## cubic MgSc2Ir(110) surface (Fm-3m), 11.7-Å-thick slab
BLYP results
work function: 3.05 eV

## orthorhombic CaY2Te3 (Immm)
r2SCAN meta-GGA results
energy of formation: -1.65 eV per atom

## tetragonal La12Y3In (P4/mmm), neutral lanthanum vacancy (site 1 of 5), 32-atom cell, chemical potentials of the pure elements
HSE06 hybrid DFT results
remark: doubtful: it includes the strain energy of another functional's geometry
defect formation energy: 1.12 eV

## tetragonal CaAuBi2 (P4/nmm), neutral bismuth on the gold site, 32 atoms/cell
r²SCAN+D3(BJ)-ATM results
density of states within about 0.4 eV of the Fermi level: 0.489 states/eV per atom

## orthorhombic Ta2Si(100) surface (Pnma), 6.7-Å-thick slab
DFT (PBEsol) results
work function: 3.76 eV

## orthorhombic Sr4Zn3Ge (Pmm2), neutral germanium vacancy, 32-atom cell, chemical potentials of the pure elements
DFT (PBEsol) results
defect formation energy: 1.64 eV

## tetragonal SrSc2In3 (P4/mmm)
r2SCAN meta-GGA results
density of states within about 0.4 eV of the Fermi level: 0.652 states/eV per atom

## tetragonal SrMg2Ag4(100) surface (I4/mmm), 7.2-Å-thick slab
r²SCAN+SOC results
remark: doubtful: it includes the strain energy of another functional's geometry
surface energy: 0.96 J/m²